Calculated properties

[r2SCAN+U] Li2Co2VO4(AsO4) (space group #38): net magnetic moment = 0.0 μB/atom
[GGA-PBE] NaGdZnS3 (space group #63): net magnetic moment = 0.0 μB/atom